DFT results

When ScCuOTe [Pmm2] is calculated with r2SCAN (remark: without LO-TO splitting), the highest zone-center phonon is 414 cm-1.
When Ga3P2As [P3m1] is calculated with GFN1-xTB (tight binding) (remark: without LO-TO splitting), the highest zone-center phonon is 328 cm-1.
We ran LDA on CuAl2 [#164] (-1% equibiaxial strain in (0001)) (remark: without LO-TO splitting) and found that its highest zone-center phonon is 352 cm-1.
When GaBNP [#187] (+1% equibiaxial strain in (0001)) is calculated with LDA (remark: without LO-TO splitting), the highest zone-center phonon is 951 cm-1.
We ran PBEsol on Ga6P5As [#156] (remark: without LO-TO splitting) and found that its highest zone-center phonon is 381 cm-1.
We ran revPBE+D3(BJ) on Li3InSe2 [#67] (remark: without LO-TO splitting) and found that its highest zone-center phonon is 554 cm-1.
When an isolated sheet of NiO (strained -2% along both in-plane axes) is calculated with rigid-ion Morse (force field) (remark: without LO-TO splitting), the highest zone-center phonon is 593 cm-1.
We ran PBE+D3(BJ) on CuKH3 [#140] (remark: doubtful: the cells may differ in a second way, such as a distortion that only some of them made, so their differences needn't come from the stated change; without LO-TO splitting) and found that its highest zone-center phonon is 1506 cm-1.